EuNaS2 (R-3m, rhombohedral)
functional: r²SCAN
calculated bandgap: 0.00 eV